First-principles data

Formula  Space group  System  Functional  Remark  Result
C<sub>10</sub>H<sub>10</sub>Br<sub>2</sub>N<sub>2</sub>Pd  C2/m, #12  -3% equibiaxial strain in (100), other strain components zero  PBEsol+DMFT  -  largest lasting moment of a d shell in the paramagnet 0.012 μB; largest instantaneous moment of a d shell 0.818 μB
Ti<sub>6</sub>O  P-31m, #162  -1% axial strain in the [0001] direction  PBEsol+DMFT  -  largest lasting moment of a d shell in the paramagnet 0.126 μB; largest instantaneous moment of a d shell 1.648 μB; mass enhancement of the quasiparticles 1.244
TaZrMg<sub>2</sub>N<sub>4</sub>  Imma, #74  Imma configuration, 62% heteroatomic pairs  r²SCAN+SOC  -  density of states within about 0.4 eV of the Fermi level 0.136 states/eV per atom
C<sub>6</sub>Cl<sub>4</sub>O<sub>2</sub>  P2<sub>1</sub>/c, #14  under biaxial strain of +1.5% in the (001) plane  GAM  -  hole mass (harmonic mean over directions) 3.035 m_e
C<sub>18</sub>H<sub>10</sub>Te<sub>4</sub>  P-1, #2  under an applied pressure of 1.5 GPa  rVV10  -  lowest optical phonon at the zone centre (negative if imaginary) 34.14 cm⁻¹
CH<sub>4</sub>N<sub>2</sub>Te  P2<sub>1</sub>2<sub>1</sub>2, #18  -  vdW-DF-cx  -  hole mass (harmonic mean over directions) 0.929 m_e
Y<sub>3</sub>C<sub>2</sub>  R-3m, #166  -  r2SCAN  -  volume 21.5 Å³ per atom
Mg2Zn5S7  R3m  -  PBEsol  -  elastic constant C33 132.8 GPa; elastic constant C44 20.83 GPa; Poisson's ratio (Hill average) 0.331; longitudinal speed of sound in a polycrystal 5.519 km/s; transverse speed of sound in a polycrystal 2.774 km/s; elastic Debye temperature 340.5 K
Pt<sub>2</sub>Co<sub>9</sub>Fe  P3m1, #156  under biaxial strain of +1% in the (11-20) plane  TM  -  net moment 1.57 μB per atom
PdCoSrO<sub>6</sub>  P312, #149  -  PBEsol  -  volume 12.9 Å³ per atom
Ru<sub>4</sub>LaCaGe<sub>4</sub>  P4/mmm, #123  -  PET-OMat-S (machine-learned potential)  -  shear modulus (Hill average) 53.94 GPa; Young's modulus (Hill average) 138.5 GPa; elastic constant C11 191.1 GPa; elastic constant C12 69.98 GPa; elastic constant C13 75.31 GPa; elastic constant C33 145.3 GPa
Pb3CdSe4  P4/mmm  -3% uniaxial strain along [110]  GFN1-xTB (tight binding)  -  volume 25.2 Å³ per atom
Pd<sub>3</sub>V  P6<sub>3</sub>/mmc, #194  -  HSE06  -  net moment 0.47 μB per atom
NbMoAl6  P4/mmm  -  r2SCAN  -  volume 15.3 Å³ per atom
ordered Sn<sub>1.5</sub>Si<sub>2.5</sub>Pb<sub>3</sub>  R3m, #160  -  LDA  doubtful: it includes the strain energy of another functional's geometry  energy of formation 0.35 eV per atom
Al<sub>2</sub>CoTeO<sub>8</sub>  Cmmm, #65  -  HSE06  -  net moment 0.08 μB per atom
CaInAsSe  R3m  -  r2SCAN  -  volume 31.9 Å³ per atom
SrBa<sub>2</sub>I<sub>6</sub>  P-62m, #189  under uniaxial strain of +1.6% in the [11-20] direction, other dimensions fixed  r2SCAN  -  energy relative to the unstrained cell 1.059 meV/atom; uniaxial stress, positive in tension 0.571 GPa
Fe₂TeSeS₂  Pm, #6  at 4 GPa  r2SCAN  -  lattice constant a 4.769 Å; lattice constant b 3.531 Å; lattice constant c 5.683 Å; density 6.656 g/cm³; mean distance to the nearest neighbour 2.292 Å; shortest distance from Se to its first shell of neighbours 2.323 Å
MgCl<sub>2</sub>  -  nanosheet, biaxially strained in plane by -0.5%  PBEsol  without LO-TO splitting  top optical phonon 400 cm⁻¹
Ba2PdNiSb2  P-6m2  -  r2SCAN  -  volume 29.3 Å³ per atom
Hf<sub>2</sub>N<sub>2</sub>Se  P6<sub>3</sub>/mmc, #194  under biaxial strain of -1.6% in the (0001) plane  r2SCAN  -  mean electron mass 0.41 electron masses
WMo3  P2/m  -  PET-OMat-S (machine-learned potential)  -  volume 15.9 Å³ per atom
Al<sub>3</sub>Ga<sub>4</sub>P<sub>6</sub>As  R3m, #160  -  HSE06  -  theoretical band gap 2.06 eV